Computed values

* Au4Zn2AlSn (R-3m): r²SCAN distance between the nearest gold and zinc atoms 2.64 Å, distance between the nearest gold and aluminum atoms 2.68 Å, distance between the nearest gold and tin atoms 2.98 Å
* Fe5NiRh2 (I4/mmm): r²SCAN reflection dip wavelength λ_dip 620 nm, dip reflectivity R_dip 53 %
* BaCa4Zn2 (Cmmm): r²SCAN mean Bader charge on barium atoms 1.03 e, mean Bader charge on calcium atoms 0.69 e, mean Bader charge on zinc atoms -1.74 e
* SrPmAl3O7 (Cmm2): r²SCAN electron effective mass along b 0.48 m_0, effective electron mass in the a direction 0.48 m_0, c-axis electron effective mass 0.52 m_0
* Mg3GaN (Pm-3m): r²SCAN formation energy per atom -0.45 eV atom⁻¹
* Ba3Si6O9N4 (P3): r²SCAN r²SCAN bandgap excluding SOC 5.12 eV
* Na2C2O4N8·3H2O (C2): r²SCAN Vzz(Na) -0.62 ×10²¹ V/m², electric field gradient asymmetry η at the sodium nucleus 0.72, modulus of the sodium nuclear quadrupole coupling e²Qq/h 1.57 MHz, highest zero-field quadrupole resonance frequency of the Na nuclei 0.848 MHz, Vzz(C) 1.67 ×10²¹ V/m², electric field gradient asymmetry η at the carbon nucleus 0.05
* CsBiCdTe3 (Cmcm): r²SCAN+rVV10 shifted to the HSE06 gap refractive index in the long-wavelength limit 3.22, electronic dielectric constant 10.4, refractive index at a wavelength of 589 nm 4.16, long-wavelength birefringence 0.602, optical birefringence at 589 nm 1.937, threshold energy for direct absorption of 1 per micrometer 1.58 eV
* MnPdPt4As (P4/mmm): r²SCAN mean atomic volume 15.7 A^3/atom
* Li2AlCrO4 (P2/m): r²SCAN+U shifted to the HSE06 gap index of refraction at 589 nm for light polarized perpendicular to the ab-plane 1.80, refractive index for 589 nm light polarised parallel to the b-axis 1.90, index of refraction along a at a wavelength of 589 nm 1.91
* Ba2Mg5Ag4 (Fmmm): r²SCAN mean atomic volume 26.6 A^3/atom
* C9H6N6 (P-1): r²SCAN+rVV10 C24 1.1 GPa, C25 1.7 GPa, C26 6.7 GPa, C34 -1.6 GPa, C35 -3.2 GPa, C36 2.0 GPa